Simulation summary

formula  symmetry  case  method  remark  result
kesterite Cu2ZnSnS4  -  -  DFT-r2SCAN  -  electron effective mass m* 0.12 m0
stannite Cu2CdSnS4  I-42m  +1% axial strain in the [100] direction  DFT-HSE06  -  volume 21.6 Å³ per atom
Pd2CrTe4  C2/m  90° magnetic spiral  DFT-HSE06  -  calculated band-gap energy 0.00 eV
Sn4AtI7  Cm  -  DFT-HSE06  doubtful: it includes the strain energy of another functional's geometry  enthalpy of formation -0.63 eV/atom